MoAl5 [P6322], Cd substituting for Al (site 2 of 3), 1 in 30; PET-OMAD-S (machine-learned potential); substitution energy E_sub 1.1 eV
Na3Sn, (100) film, about 10 Å thick, with Cd for the outermost Na; DFT-PBEsol; average nearest-neighbor distance ⟨d_NN⟩ 3.129 angstrom; thickness between the outermost atoms 8.184 angstrom; nearest-neighbor distance between a substituted site and the rest of the film 3.029 angstrom
In4AlP2As3 [I-4m2], (100) surface, 8.4 Å film; PBEsol0; computed band-gap energy 2.4 eV
B1 KF, (110)-oriented surface, 7.5 Å thick; PBE+D3(BJ); ionization energy 5.6 eV [experiment: KF (Fm-3m): ionisation energy 10.44 eV (photoelectric threshold)]
rhombohedral Ag [R-3m, rhombohedral], (11-20)-oriented surface, 5.7 Å thick; DFT-r2SCAN; electronic DOS in a window of about ±0.2 eV centered on the Fermi energy 0.352 states/eV per atom
orthorhombic Al₃InAs₄ [Amm2, orthorhombic]; GFN1-xTB (tight binding); cell volume per atom 22 Å^3/atom
tetragonal Sn₂SiGeO₈ [I-4, tetragonal]; SevenNet-0+D3(BJ) (machine-learned potential); Hill-averaged shear modulus G_H 52.51 GPa; Hill Young's modulus E_H 144.4 GPa; ω_max(Γ) of the simulation cell 822.5 cm^-1; enthalpy of mixing ΔH_mix from the I41/a end members SnGeO₄ and SnSiO₄ 5.420 meV per atom
rhombohedral AlGaAsSb [R3m, rhombohedral], (11-20)-oriented surface, 8.3 Å thick; DFT-PBEsol; surface energy γ 0.6 J/m2
NiAs-type BiNi, (10-10)-oriented surface, 10.7 Å thick; DFT (LDA); work function φ 4.3 eV
BiIn2SbTe6 [Cm], sheet, 1 layer; PBE+D3(BJ); energy of cleavage 0.4 J/m2
MgZr2O5 [Cmcm]; HSE06@PBE; computed band-gap energy 6.5 eV
monoclinic Ag₂K₂SiGeO₆ [C2, monoclinic], Ni atom occupying an Ag lattice site (site 2 of 2), substitution level 1/6; DFT-PBEsol; lattice constant a 6.166 angstrom; unit-cell parameter b 10.87 angstrom; c lattice constant 5.194 angstrom; average nearest-neighbor distance at the 2-coordinate dopant site 1.948 angstrom; relative variation of the volume per atom -2.335 %
PbSnO2 [P4/nmm], sheet, 1 layer; PBE0@PBE (remark: doubtful); ionization energy 5.4 eV
wurtzite AlAs [P6₃mc, hexagonal], Sn atom occupying an As lattice site, substitution level 1/18; DFT (LDA); lattice constant a 3.991 angstrom; c lattice constant 6.616 angstrom; average nearest-neighbor distance at the 4-coordinate dopant site 2.587 angstrom; relative variation of the volume per atom 1.464 %
InGaN2 [P3m1], neutral N vacancy (next to 3 Ga and 1 In), 36-atom cell; DFT-PBEsol; average nearest-neighbor outward relaxation at the defect site 0.024 angstrom; largest host-atom relaxation distance 0.359 angstrom
orthorhombic NbTaN₂ [Imm2, orthorhombic]; DFT-PBEsol; lattice constant a 2.930 angstrom; unit-cell parameter b 5.730 angstrom; c lattice constant 5.074 angstrom; calculated density 11.77 g cm⁻³; average nearest-neighbor distance ⟨d_NN⟩ 2.215 angstrom; shortest interatomic distance d_min 2.215 angstrom